First-principles data

Formula	Case	Theory	Remark	ΔBE(Co 2p3/2) vs. the substrate peak [eV]
bare Co(0001)	surface Co atom (bonded to 9 Co, and to Ge of the adsorbate; level with the adsorbate-free surface's top heavy atom) beside the adsorbed product of the step GeH4 → GeH3* + H*, coverage 1.19 per nm²	RPBE ΔSCF on r2SCAN+rVV10 geometries	its lab check passed, but had no case like this; the product may have lower forms; about the mean of a spin-split line	-0.16